When tetragonal La₃Cu₄P₄O₂ [I4/mmm] (crystal structure from r2SCAN) is calculated with LAK, the a-axis ρ₀λ figure of merit in the constant-mean-free-path approximation is 24.7 ×10⁻¹⁶ Ω m², the ρ₀λ product along c (constant mean free path approximation) is 143 ×10⁻¹⁶ Ω m² and the resistivity × mean free path (constant MFP, based on direction-averaged conductivity) is 34.1 ×10⁻¹⁶ Ω m².